Computed values

| Crystal | Functional | Shortest adatom–Co bond length at the global-minimum site [Å] | Elevation above the unadsorbed surface's outermost atom at the energetically lowest site [Å] | Bader charge in the ground-state adsorption site [e] | Absolute Hirshfeld spin moment of the adatom at its most stable site [μ_B] |
|---|---|---|---|---|---|
| lone cobalt adatom on Co(10-10) | RPBE | 2.31 | 1.28 | 0.05 | 2.14 |